Simulation summary

[DFT (PBEsol)] La6AgAu3 (Amm2, orthorhombic): near-Fermi-level density of states (DOS, window half-width ≈ 0.4 eV) = 1.040 states/eV per atom, Hill-averaged shear modulus GH = 20.78 GPa, VRH-averaged elastic modulus E = 54.65 GPa, highest Gamma-point phonon wavenumber of the calculated cell = 125.8 cm-1, excess enthalpy over a mechanical mixture of I4/mmm La3Au2 and I4/mmm La3Ag2 = -0.836 meV/atom, Poisson's ratio from the Hill-averaged bulk and shear moduli = 0.315
[r2SCAN+D3(BJ)] Ag2Te3 (Immm, orthorhombic), (010) slab, t_film = 13.0 Å: surface energy σ = 0.62 J m⁻²